Calculated properties

Formula  Symmetry  Case  Method  Remark  Result
TiSi  No. 62  substitutional Cu impurity at the Ti site  r2SCAN  not checked against measurements  ΔE_f relative to the most stable Cu site (Ti-rich limit set by E_f = 0 for a native defect) 4.58 eV; ΔE_f relative to the most stable Cu site (Si-rich limit set by E_f = 0 for a native defect) 0.00 eV; formation energy relative to the most stable Cu site, at the midpoint of the chemical potential range 1.07 eV
bare monoclinic HfO2(-111)  -  ordered monolayer of the thiol C12H23F3S (R-SH → RS* + H*, R = 12,12,12-trifluorododecyl, H* on a surface anion)  optB88-vdW on rev-vdW-DF2 geometries  not checked against measurements; a small difference, which magnifies errors; at one density or more, protons moved, so the layer isn't quite the equation's product  differential reaction energy per molecule from 2.29 to 4.58 molecules/nm² (negative = favorable) -1.8 eV
solid C6H18Ge2S (SMILES [CH3][Ge]([CH3])([CH3])[S][Ge]([CH3])([CH3])[CH3])  -  molecular crystal, space group C2/c, Z = 2 in the primitive cell, hypothetical structure based on the Si analogue  r²SCAN+rVV10//rev-vdW-DF2  the same calculation in rev-vdW-DF2 missed its lab check on differences between like compounds  electronic energy change on sublimation (no vibrational terms) 78.7 kJ mol⁻¹; enthalpy of sublimation at 298 K 74.0 kJ mol⁻¹
rock salt MgO  -  substitutional Zn impurity at the Mg site, neutral charge state, defect density 1×10²⁰ cm⁻³  PBEsol (partly with r²SCAN force constants) + T-matrix and Boltzmann transport  the same calculation in r2SCAN missed its lab check  reduction in lattice thermal conductivity at 300 K 15 %; increase in thermal resistivity at 300 K 3.3 m K/kW
β-ZrF4(100) slab  -  reaction Zr(dmae)* + F* + Hdmae(g) → Zr(dmae)2* + HF(g) (dmae = 2-dimethylaminoethoxide) at a top Zr atom (originally bonded to 6 F), surface unit cell of 1.54 nm²  r²SCAN+rVV10  not checked against measurements; a state may be metastable  energy change on ligand uptake 0.16 eV
a free-standing (011) film of 12 cation layers cut from polar orthorhombic (Pca21) ZrO2  -  polar axis c, 1×2 cell, with 1 × (O²⁻ added on the positive face and O²⁻ taken off on the negative face) per 76 Å² cell  r²SCAN+rVV10  not checked against measurements; rough, as the bare film leaves this phase  reaction energy per pair of charges placed on the surfaces, relative to the clean slab (negative if favourable) 1.180 eV
N–La pair (neutral atoms, isolated)  -  lowest-lying state found, classical elastic scattering, repulsive part of the interaction, vs. relative kinetic energy  scalar-relativistic r²SCAN  not checked against measurements  MTCS at 100 eV 2.96 Å²; MTCS at 300 eV 1.80 Å²; MTCS at 1000 eV 0.868 Å²; MTCS at 3000 eV 0.393 Å²
the aqueous reaction HF + Ge(OH)3(SiH3) → GeF(OH)3 + SiH4  -  undissociated molecules at 1 mol/L in pure water, no explicit solvent  ωB97M-V/SMD//B3LYP-D4  checked against only a few measurements; the continuum hydrates HF too weakly  free energy of reaction ΔG_r (T = 25 °C) -53.8 kJ mol⁻¹; E_el(products) − E_el(reactants) -44.2 kJ mol⁻¹